1. Pt$_6$GeSi$_2$ (P$\bar{6}$): SCAN (remark: doubtful: it includes the strain energy of another functional's geometry) energy of formation -0.63 eV per atom
2. NbWS4, sheet: GGA-PBE work function 5.95 eV